DFT results

With r²SCAN, we obtain for Na6Be8O11 (P-1, No. 2) an average volume of sodium atoms by Bader partitioning of 8.7 Å^3, an average volume of beryllium atoms by Bader partitioning of 1.5 Å^3 and an average volume of oxygen atoms by Bader partitioning of 17.5 Å^3.
Calculations on Y2O2Te (Fddd, No. 70) with r²SCAN yield an average volume of yttrium atoms by Bader partitioning of 13.7 Å^3, an average volume of oxygen atoms by Bader partitioning of 14.0 Å^3 and an average volume of tellurium atoms by Bader partitioning of 39.1 Å^3.
Calculations on SrCoAs2O7 (P2_1/c, No. 14) with r2SCAN+U yield an average volume of strontium atoms by Bader partitioning of 17.1 Å^3, an average volume of cobalt atoms by Bader partitioning of 10.8 Å^3, an average volume of arsenic atoms by Bader partitioning of 7.5 Å^3 and an average volume of oxygen atoms by Bader partitioning of 15.5 Å^3.
With r²SCAN, we obtain for CaMg2Au2In2 (R-3m) an average volume of calcium atoms by Bader partitioning of 14.9 Å^3, an average volume of magnesium atoms by Bader partitioning of 7.2 Å^3, an average volume of gold atoms by Bader partitioning of 37.1 Å^3 and an average volume of indium atoms by Bader partitioning of 27.6 Å^3.
With r²SCAN, we obtain for VNiPt6 (P4/mmm, No. 123) an average volume of vanadium atoms by Bader partitioning of 8.9 Å^3, an average volume of nickel atoms by Bader partitioning of 10.2 Å^3 and an average volume of platinum atoms by Bader partitioning of 16.2 Å^3.
With r²SCAN, we obtain for Na3AlH6 (P2_1/c, No. 14) an average volume of sodium atoms by Bader partitioning of 9.4 Å^3, an average volume of aluminum atoms by Bader partitioning of 4.6 Å^3 and an average volume of hydrogen atoms by Bader partitioning of 13.2 Å^3.
Calculations on RbRhNpSe3 (P2_1/m, No. 11) with r2SCAN+rVV10 yield an average volume of rubidium atoms by Bader partitioning of 27.4 Å^3, an average volume of rhodium atoms by Bader partitioning of 19.1 Å^3, an average volume of neptunium atoms by Bader partitioning of 20.8 Å^3 and an average volume of selenium atoms by Bader partitioning of 33.5 Å^3.
With r2SCAN+U+rVV10, we obtain for CoAu2F8 (C2/m, No. 12) an average volume of cobalt atoms by Bader partitioning of 7.6 Å^3, an average volume of gold atoms by Bader partitioning of 16.2 Å^3 and an average volume of fluorine atoms by Bader partitioning of 12.6 Å^3.
Calculations on Ni3Pd5 (P4/mmm, No. 123) with r²SCAN yield an average volume of nickel atoms by Bader partitioning of 10.7 Å^3 and an average volume of palladium atoms by Bader partitioning of 15.1 Å^3.
With r2SCAN+rVV10, we obtain for C12H20N2O2 (P-1, No. 2) an average volume of carbon atoms by Bader partitioning of 8.3 Å^3, an average volume of hydrogen atoms by Bader partitioning of 6.6 Å^3, an average volume of oxygen atoms by Bader partitioning of 17.4 Å^3 and an average volume of nitrogen atoms by Bader partitioning of 12.0 Å^3.
Calculations on Fr2GaAlSe4 (C2, No. 5) with r2SCAN+rVV10 yield an average volume of francium atoms by Bader partitioning of 44.1 Å^3, an average volume of gallium atoms by Bader partitioning of 14.0 Å^3, an average volume of aluminum atoms by Bader partitioning of 6.0 Å^3 and an average volume of selenium atoms by Bader partitioning of 41.7 Å^3.
Calculations on Ca6CuAg3 (P2_1/m, No. 11) with r²SCAN yield an average volume of calcium atoms by Bader partitioning of 18.9 Å^3, an average volume of copper atoms by Bader partitioning of 39.8 Å^3 and an average volume of silver atoms by Bader partitioning of 48.4 Å^3.
Calculations on Ba2V(BO3)2 (C2/m, No. 12) with r2SCAN+U yield an average volume of barium atoms by Bader partitioning of 21.9 Å^3, an average volume of vanadium atoms by Bader partitioning of 10.2 Å^3, an average volume of boron atoms by Bader partitioning of 1.6 Å^3 and an average volume of oxygen atoms by Bader partitioning of 13.9 Å^3.
Calculations on BaMg2Ag4Al (R-3m, No. 166) with r²SCAN yield an average volume of barium atoms by Bader partitioning of 31.6 Å^3, an average volume of magnesium atoms by Bader partitioning of 8.2 Å^3, an average volume of silver atoms by Bader partitioning of 30.6 Å^3 and an average volume of aluminum atoms by Bader partitioning of 12.5 Å^3.
With r²SCAN, we obtain for BaNiP (Cmce, No. 64) an average volume of barium atoms by Bader partitioning of 26.9 Å^3, an average volume of nickel atoms by Bader partitioning of 15.8 Å^3 and an average volume of phosphorus atoms by Bader partitioning of 24.8 Å^3.
Calculations on Ca2CrWO6 (P-1) with r2SCAN+U yield an average volume of calcium atoms by Bader partitioning of 11.6 Å^3, an average volume of chromium atoms by Bader partitioning of 7.5 Å^3, an average volume of tungsten atoms by Bader partitioning of 9.4 Å^3 and an average volume of oxygen atoms by Bader partitioning of 12.4 Å^3.
Calculations on Ba6AuP2I3 (C2/m, No. 12) with r2SCAN+rVV10 yield an average volume of barium atoms by Bader partitioning of 30.4 Å^3, an average volume of gold atoms by Bader partitioning of 48.9 Å^3, an average volume of phosphorus atoms by Bader partitioning of 44.1 Å^3 and an average volume of iodine atoms by Bader partitioning of 54.2 Å^3.
With r²SCAN, we obtain for Ti6RuSn2 (P-62m, No. 189) an average volume of titanium atoms by Bader partitioning of 13.0 Å^3, an average volume of ruthenium atoms by Bader partitioning of 25.9 Å^3 and an average volume of tin atoms by Bader partitioning of 28.5 Å^3.
Calculations on AgInSn (Cm, No. 8) with r²SCAN yield an average volume of silver atoms by Bader partitioning of 21.1 Å^3, an average volume of indium atoms by Bader partitioning of 24.2 Å^3 and an average volume of tin atoms by Bader partitioning of 27.0 Å^3.
With r²SCAN, we obtain for CaNi2Sb2 (P4/nmm, No. 129) an average volume of calcium atoms by Bader partitioning of 14.2 Å^3, an average volume of nickel atoms by Bader partitioning of 16.2 Å^3 and an average volume of antimony atoms by Bader partitioning of 26.0 Å^3.
Calculations on Gd2ZnO4 (C2/m) with r²SCAN yield an average volume of gadolinium atoms by Bader partitioning of 14.5 Å^3, an average volume of zinc atoms by Bader partitioning of 13.6 Å^3 and an average volume of oxygen atoms by Bader partitioning of 14.8 Å^3.
With r²SCAN, we obtain for Sr3Pd (Pnma, No. 62) an average volume of strontium atoms by Bader partitioning of 33.7 Å^3 and an average volume of palladium atoms by Bader partitioning of 56.6 Å^3.
With r²SCAN, we obtain for V4SiC2S (P-6m2, No. 187) an average volume of vanadium atoms by Bader partitioning of 8.5 Å^3, an average volume of silicon atoms by Bader partitioning of 17.4 Å^3, an average volume of carbon atoms by Bader partitioning of 10.9 Å^3 and an average volume of sulfur atoms by Bader partitioning of 16.4 Å^3.
With r²SCAN, we obtain for Y4Ru3Ag (P4/mmm, No. 123) an average volume of yttrium atoms by Bader partitioning of 15.1 Å^3, an average volume of ruthenium atoms by Bader partitioning of 25.7 Å^3 and an average volume of silver atoms by Bader partitioning of 27.7 Å^3.
With r²SCAN, we obtain for BaCr5S8 (C2/m, No. 12) an average volume of barium atoms by Bader partitioning of 25.6 Å^3, an average volume of chromium atoms by Bader partitioning of 9.8 Å^3 and an average volume of sulfur atoms by Bader partitioning of 23.0 Å^3.
With r2SCAN+rVV10, we obtain for Cs2Rb2Sb2O5 (Cm) an average volume of cesium atoms by Bader partitioning of 35.3 Å^3, an average volume of rubidium atoms by Bader partitioning of 26.9 Å^3, an average volume of antimony atoms by Bader partitioning of 28.1 Å^3 and an average volume of oxygen atoms by Bader partitioning of 18.3 Å^3.
Calculations on Mg4PtZn3 (P4/mmm) with r²SCAN yield an average volume of magnesium atoms by Bader partitioning of 6.0 Å^3, an average volume of platinum atoms by Bader partitioning of 29.1 Å^3 and an average volume of zinc atoms by Bader partitioning of 27.2 Å^3.
With r²SCAN, we obtain for FeCu3Al6 (P3m1, No. 156) an average volume of iron atoms by Bader partitioning of 25.4 Å^3, an average volume of copper atoms by Bader partitioning of 21.5 Å^3 and an average volume of aluminum atoms by Bader partitioning of 8.9 Å^3.
Calculations on Bi2O2S (P-3m1, No. 164) with r²SCAN yield an average volume of bismuth atoms by Bader partitioning of 19.1 Å^3, an average volume of oxygen atoms by Bader partitioning of 14.0 Å^3 and an average volume of sulfur atoms by Bader partitioning of 26.1 Å^3.
Calculations on TeO2 (P-1, No. 2) with r²SCAN yield an average volume of tellurium atoms by Bader partitioning of 17.6 Å^3 and an average volume of oxygen atoms by Bader partitioning of 14.9 Å^3.
With r²SCAN, we obtain for YSc2Zn2 (P4/mbm, No. 127) an average volume of yttrium atoms by Bader partitioning of 21.5 Å^3, an average volume of scandium atoms by Bader partitioning of 14.2 Å^3 and an average volume of zinc atoms by Bader partitioning of 29.4 Å^3.
With r²SCAN, we obtain for LaB2O4F (Pbca, No. 61) an average volume of lanthanum atoms by Bader partitioning of 17.5 Å^3, an average volume of boron atoms by Bader partitioning of 1.6 Å^3, an average volume of oxygen atoms by Bader partitioning of 15.3 Å^3 and an average volume of fluorine atoms by Bader partitioning of 13.9 Å^3.